crystal  case  functional  remark  result
rupture of the Ti–N bond of Ti(OH)3-NHTi(OH)3 (a molecular model of the oxidised surface of titanium nitride) by the H2PO4⁻ anion in water  microsolvated by 3 extra waters, 1 mol/L etchant, metal binds the entering ligand first  LC-ωPBE-D3(BJ)/SMD//B3LYP-D4  this method missed its lab check; the metal has fewer neighbors than in many solids, so may react far more easily than its film; the metal may hold too few waters; ωB97M-V's barriers on metals are below measured ones; forms with a further bridge, which can be much lower, were left out  largest free energy barrier at 25 °C measured from the reactants or any preceding minimum 40.1 kJ/mol; log10(k_Eyring/s⁻¹) per bond at 25 °C with 1 mol/L etchant 5.8
aqueous cleavage of the Si-O bond of Si(OH)3-OSO2OH (a cluster model of SiO2 in sulfuric acid) by OH⁻  3 additional explicit water molecules, 1 M etchant, associative mechanism  PBE0-D3(BJ)/SMD//B3LYP-D4  this method missed its lab check  largest free energy barrier at 25 °C measured from the reactants or any preceding minimum 44.4 kJ/mol; log10(k_Eyring/s⁻¹) per bond at 25 °C with 1 mol/L etchant 5.0
aqueous cleavage of the Si-H bond of SiH(SiH3)2-H (a cluster model of silicon) by two HF  3 extra explicit H2O, [preassociated etchant] = 1 M, associative mechanism  ωB97M-V/SMD//B3LYP-D4  this method missed its lab check  largest free energy barrier at 25 °C measured from the reactants or any preceding minimum 92.5 kJ/mol; log10 of the per-bond transition state theory rate in s⁻¹ at 25 °C with 1 M preformed etchant complex -3.4
splitting of the germanium–hydrogen bond of Ge(SiH3)2(OH)–H (a cluster mimicking SiGe) by the HF2⁻ anion in water  3 additional explicit water molecules, 1 M etchant, associative pathway, not the lowest path found  PBE0-D3(BJ)/SMD//B3LYP-D4  this method missed its lab check; rough, as a constrained structure stands in for a saddle; ωB97M-V's barriers for Ge and SiGe are far above those from measured etch rates  largest free energy barrier at 25 °C measured from the reactants or any preceding minimum 111.5 kJ/mol
the aqueous cleavage of the Si-N bond of SiCl(OH)2-NHSiH3 (a cluster model of nitride with leftover Cl) by water  3 further explicit waters, in pure water, associative path  PBE0-D3(BJ)/SMD//B3LYP-D4  this method missed its lab check; ωB97M-V's Si-N barriers are far below those from measured etch rates  largest free energy barrier at 25 °C measured from the reactants or any preceding minimum 53.7 kJ/mol; log₁₀(k_TST/s⁻¹) per bond (pure H₂O, 25 °C) 3.4
breaking of the Hf-O bond in a cluster model of HfO2, Hf(OH)3-OHf(OH)3, on reaction with H2PO4⁻ in the aqueous phase  microsolvated by 3 extra waters, 1 mol/L etchant, metal binds the entering ligand first  LC-ωPBE-D3(BJ)/SMD//B3LYP-D4  this method missed its lab check; the metal has fewer neighbors than in many solids, so may react far more easily than its film; the metal may hold too few waters; ωB97M-V's barriers on metals are below measured ones; forms with a further bridge, which can be much lower, were left out  largest free energy barrier at 25 °C measured from the reactants or any preceding minimum 70.8 kJ/mol; log10(k_Eyring/s⁻¹) per bond at 25 °C with 1 mol/L etchant 0.4
Si–Br bond rupture in liquid water by H2O attack on SiH2(SiH3)–Br (a model cluster for halogen-etched Si)  associative route in pure H₂O, 3 explicit waters in addition to the reactants  ωB97M-V/SMD//B3LYP-D4  this method missed its lab check; rough, as its top isn't a saddle  largest free energy barrier at 25 °C measured from the reactants or any preceding minimum 24.5 kJ/mol; log₁₀(k_TST/s⁻¹) per bond (pure H₂O, 25 °C) 8.5
aqueous cleavage of the Si-Si bond of Si(OSiH3)2(SiH3)-SiH3 (a cluster model of silicon under its native oxide) by HF  3 additional explicit water molecules, 1 M etchant, associative mechanism  ωB97M-V/C-PCM//B3LYP-D4  this method missed its lab check  largest free energy barrier at 25 °C measured from the reactants or any preceding minimum 94.5 kJ/mol; log10(k_Eyring/s⁻¹) per bond at 25 °C with 1 mol/L etchant -3.8
reaction of the silicon oxynitride model cluster Si(NH2)2(OH)-OSiH3 with H3PO4 in water to break the Si–O bond  3 additional explicit water molecules, 1 M etchant, associative mechanism  PBE0-D3(BJ)/SMD//B3LYP-D4  this method missed its lab check; probably overstates the barrier, as another protonated group would leave first; a lower path may exist  largest free energy barrier at 25 °C measured from the reactants or any preceding minimum 76.5 kJ/mol; log10(k_Eyring/s⁻¹) per bond at 25 °C with 1 mol/L etchant -0.6
the aqueous cleavage of the Si-N bond of Si(NH2)F2-N(SiH3)2 (a cluster model of silicon nitride) by HF2⁻  3 further explicit waters, etchant at 1 mol/L, associative path  LC-ωPBE-D3(BJ)/SMD//B3LYP-D4  this method missed its lab check; probably overstates the barrier, as another protonated group would leave first; ωB97M-V's Si-N barriers are far below those from measured etch rates  activation free energy at 25 °C (largest rise from the reactants or any earlier minimum, on or off the pathway) 65.5 kJ/mol; log10(k_Eyring/s⁻¹) per bond at 25 °C with 1 mol/L etchant 1.3
Si-N bond breaking by H2O (H2SO4-assisted, aqueous, Si3N4 cluster model Si(NHSiH3)2F-NHSiH3)  reactants plus 3 explicit H2O, preformed etchant complex conc. 1 M, associative mechanism, alt. to lowest path found  ωB97M-V/SMD//B3LYP-D4  this method missed its lab check; rough, as a constrained structure stands in for a saddle; ωB97M-V's Si-N barriers are far below those from measured etch rates  largest free energy barrier at 25 °C measured from the reactants or any preceding minimum 74.9 kJ/mol
oxidative attack of HO2⁻ on the Si–Si bond of the SiH2(OH)–SiH3 cluster model of Si in water  1 M etchant, +3 explicit H2O, multi-step oxidation  PBE0-D3(BJ)/SMD//B3LYP-D4  this method missed its lab check  largest free energy barrier at 25 °C measured from the reactants or any preceding minimum 33.9 kJ/mol; log10(k_Eyring/s⁻¹) per bond at 25 °C with 1 mol/L etchant 6.9
the aqueous cleavage of the Si-O bond of Si(OPO(OH)2)(OSiH3)2-OSiH3 (a cluster model of SiO2) by water  3 further explicit waters, in pure water, associative path  ωB97M-V/C-PCM//B3LYP-D4  this method missed its lab check  largest free energy barrier at 25 °C measured from the reactants or any preceding minimum 64.5 kJ/mol; log₁₀(k_TST/s⁻¹) per bond (pure H₂O, 25 °C) 1.5
the aqueous cleavage of the Ga-O bond of Ga(OH)2(H2O)-OSn(OH)3 (a cluster model of an oxide of In, Ga, Zn or Sn, such as IGZO or ITO) by H2O2 (keeping its O-O bond)  3 further explicit waters, etchant at 1 mol/L, a path on which the metal first binds the new group  LC-ωPBE-D3(BJ)/SMD//B3LYP-D4  this method missed its lab check; the metal has fewer neighbors than in many solids, so may react far more easily than its film; the metal may hold too few waters; ωB97M-V's barriers on metals are below measured ones; forms with a further bridge, which can be much lower, were left out  largest free energy barrier at 25 °C measured from the reactants or any preceding minimum 60.2 kJ/mol; log10(k_Eyring/s⁻¹) per bond at 25 °C with 1 mol/L etchant 2.2
aqueous scission of the silicon–nitrogen bond in Si(NH2)3-N(CH3)SiH3 (a molecular model for SiCN) by HF in the presence of H3O⁺  reactants plus 3 explicit H2O, preformed etchant complex conc. 1 M, associative mechanism, alt. to lowest path found  ωB97M-V/C-PCM//B3LYP-D4  this method missed its lab check; ωB97M-V's Si-N barriers are far below those from measured etch rates  largest free energy barrier at 25 °C measured from the reactants or any preceding minimum 47.1 kJ/mol
Ge(OH)3-SnH3 + H2O2 reaction in water (Ge–Sn bond oxidation, cluster model of GeSn)  1 M etchant, +3 explicit H2O, multi-step oxidation  ωB97M-V/C-PCM//B3LYP-D4  this method missed its lab check; probably too high, as this functional overestimates saddles with a long O-O bond  largest free energy barrier at 25 °C measured from the reactants or any preceding minimum 115.0 kJ/mol; log10(k_Eyring/s⁻¹) per bond at 25 °C with 1 mol/L etchant -7.4
oxidation of the Ge–Ge bond in the Ge model cluster Ge(GeH3)(OH)2-GeH3 by aqueous HOCl  1 M etchant, +3 explicit H2O, multi-step oxidation  r²SCAN-D4/SMD//B3LYP-D4  this method missed its lab check; B3LYP-D4 and ωB97M-V disagree, so the saddle may be misplaced; ωB97M-V's barriers for Ge and SiGe are far above those from measured etch rates  largest free energy barrier at 25 °C measured from the reactants or any preceding minimum 55.3 kJ/mol; log10(k_Eyring/s⁻¹) per bond at 25 °C with 1 mol/L etchant 3.1
the aqueous cleavage of the Si-C bond of Si(OSiH3)(OH)2-CH3 (a cluster model of a low-k organosilicate) by water  3 further explicit waters, in pure water, a second alternative to the lowest path found, dissociative path  PBE0-D3(BJ)/SMD//B3LYP-D4  this method missed its lab check; rough, as a constrained structure stands in for a saddle  largest free energy barrier at 25 °C measured from the reactants or any preceding minimum 197.3 kJ/mol
oxidative attack of HO2⁻ on the Si–Si bond of the Si(SiH3)2(OH)–SiH3 cluster model of Si in water  1 M etchant, +4 explicit H2O, multi-step oxidation  LC-ωPBE-D3(BJ)/SMD//B3LYP-D4  this method missed its lab check  largest free energy barrier at 25 °C measured from the reactants or any preceding minimum 60.4 kJ/mol; log10(k_Eyring/s⁻¹) per bond at 25 °C with 1 mol/L etchant 2.2
the aqueous cleavage of the Ti-N bond of Ti(OH)3-NH2 (a cluster model of the oxidised surface of a nitride of Ti) by HF  3 further explicit waters, etchant at 1 mol/L, a path on which the metal first binds the new group  PBE0-D3(BJ)/SMD//B3LYP-D4  this method missed its lab check; the metal has fewer neighbors than in many solids, so may react far more easily than its film; the metal may hold too few waters; ωB97M-V's barriers on metals are below measured ones  largest free energy barrier at 25 °C measured from the reactants or any preceding minimum 28.4 kJ/mol; log10(k_Eyring/s⁻¹) per bond at 25 °C with 1 mol/L etchant 7.8
H3PO4-promoted aqueous-phase hydrolysis of the Si-N linkage in the Si(NH2)3-NHCH3 cluster representing SiCN  3 additional explicit water molecules, 1 M etchant, associative pathway, not the lowest path found  ωB97M-V/SMD//B3LYP-D4  this method missed its lab check; ωB97M-V's Si-N barriers are far below those from measured etch rates  largest free energy barrier at 25 °C measured from the reactants or any preceding minimum 54.9 kJ/mol
Si-O cleavage by aqueous HF/H3PO4 in a SiF3-OSi(OH)3 cluster representing SiO2  3 extra explicit H2O, [preassociated etchant] = 1 M, associative mechanism  PBE0-D3(BJ)/SMD//B3LYP-D4  this method missed its lab check  largest free energy barrier at 25 °C measured from the reactants or any preceding minimum 38.9 kJ/mol; log10 of the per-bond transition state theory rate in s⁻¹ at 25 °C with 1 M preformed etchant complex 6.0
HF-mediated Si–N bond breaking with H3O⁺ participation in the Si(NH2)F2-NHSiH3 cluster model of SiN_x in aqueous media  reactants plus 3 explicit H2O, preformed etchant complex conc. 1 M, associative mechanism, alt. to lowest path found  r²SCAN-D4/SMD//B3LYP-D4  this method missed its lab check; ωB97M-V's Si-N barriers are far below those from measured etch rates  largest free energy barrier at 25 °C measured from the reactants or any preceding minimum 46.4 kJ/mol
F⁻-mediated aqueous Si–N bond hydrolysis in the Si(NH2)3-NH2 cluster model of SiN_x  3 additional explicit water molecules, 1 M etchant, associative mechanism  ωB97M-V/C-PCM//B3LYP-D4  this method missed its lab check; ωB97M-V's Si-N barriers are far below those from measured etch rates  largest free energy barrier at 25 °C measured from the reactants or any preceding minimum 102.6 kJ/mol; log10(k_Eyring/s⁻¹) per bond at 25 °C with 1 mol/L etchant -5.2
aqueous-phase rupture of the Si–Ge linkage in Si(GeH3)(OH)2-GeH3, a cluster mimicking SiGe, by HF2⁻ in the presence of NH4⁺  3 extra explicit H2O, [preassociated etchant] = 1 M, associative mechanism  r²SCAN-D4/SMD//B3LYP-D4  this method missed its lab check; ωB97M-V's barriers for Ge and SiGe are far above those from measured etch rates  largest free energy barrier at 25 °C measured from the reactants or any preceding minimum 40.1 kJ/mol; log10 of the per-bond transition state theory rate in s⁻¹ at 25 °C with 1 M preformed etchant complex 5.8
Ta-O hydrolysis step in acidic wet etching of Ta2O5 (modeled by the TaO(OH)2-OTaO(OH)2 cluster) with aqueous H3O⁺  hydrolytic pathway, 1 M etchant, 3 added explicit waters  r²SCAN-D4/SMD//B3LYP-D4  this method missed its lab check; the metal has fewer neighbors than in many solids, so may react far more easily than its film; the metal may hold too few waters; ωB97M-V's barriers on metals are below measured ones; forms with a further bridge, which can be much lower, were left out  largest free energy barrier at 25 °C measured from the reactants or any preceding minimum 75.4 kJ/mol; log10(k_Eyring/s⁻¹) per bond at 25 °C with 1 mol/L etchant -0.4
F⁻-mediated aqueous Si–N bond hydrolysis in the SiF3-NHSiH3 cluster model of SiN_x  3 additional explicit water molecules, 1 M etchant, associative pathway, not the lowest path found  r²SCAN-D4/SMD//B3LYP-D4  this method missed its lab check; ωB97M-V's Si-N barriers are far below those from measured etch rates  largest free energy barrier at 25 °C measured from the reactants or any preceding minimum 22.8 kJ/mol
HF2⁻-induced rupture of the Ge–H bond of Ge(OH)3-H in aqueous media  3 additional explicit water molecules, 1 M etchant, associative mechanism  ωB97M-V/SMD//B3LYP-D4  this method missed its lab check; ωB97M-V's barriers for Ge and SiGe are far above those from measured etch rates  largest free energy barrier at 25 °C measured from the reactants or any preceding minimum 112.4 kJ/mol; log10(k_Eyring/s⁻¹) per bond at 25 °C with 1 mol/L etchant -6.9; log_10 of the per-bond second-order Eyring rate constant (M⁻¹ s⁻¹) at 25 °C in the dilute limit -6.9
breaking of the Ta-O bond in a cluster model of Ta2O5, TaO(OH)2-OTaO(OH)2, on reaction with H2PO4⁻ in the aqueous phase  microsolvated by 3 additional H2O, etchant at 1 M, associative route (new group binds the metal first), not the lowest identified  ωB97M-V/SMD//B3LYP-D4  this method missed its lab check; rough, as a constrained structure stands in for a saddle; the metal has fewer neighbors than in many solids, so may react far more easily than its film; the metal may hold too few waters; ωB97M-V's barriers on metals are below measured ones; forms with a further bridge, which can be much lower, were left out  largest free energy barrier at 25 °C measured from the reactants or any preceding minimum 76.6 kJ/mol
breaking of the germanium–germanium bond in GeH2(GeH3)-GeH3 (a molecular model of germanium) by the HF2⁻ anion with the NH4⁺ cation in water  direct reaction with 1 M pre-associated etchant without forming an adduct, 3 extra explicit solvent waters  LC-ωPBE-D3(BJ)/SMD//B3LYP-D4  this method missed its lab check; ωB97M-V's barriers for Ge and SiGe are far above those from measured etch rates  largest free energy barrier at 25 °C measured from the reactants or any preceding minimum 167.6 kJ/mol; log10 of the per-bond transition state theory rate in s⁻¹ at 25 °C with 1 M preformed etchant complex -16.6
Si–N bond cleavage by aqueous OH⁻ in the silicon nitride cluster model Si(NH2)2(OH)-N(SiH3)2  3 additional explicit water molecules, 1 M etchant, associative pathway, not the lowest path found  ωB97M-V/C-PCM//B3LYP-D4  this method missed its lab check; ωB97M-V's Si-N barriers are far below those from measured etch rates  largest free energy barrier at 25 °C measured from the reactants or any preceding minimum 61.3 kJ/mol
the aqueous cleavage of the Ge-Ge bond of Ge(SiH3)2(OH)-GeH3 (a cluster model of SiGe) by HF2⁻  3 further explicit waters, etchant at 1 mol/L, an alternative to the lowest path found, direct path with no adduct  r²SCAN-D4/SMD//B3LYP-D4  this method missed its lab check; ωB97M-V's barriers for Ge and SiGe are far above those from measured etch rates  largest free energy barrier at 25 °C measured from the reactants or any preceding minimum 136.1 kJ/mol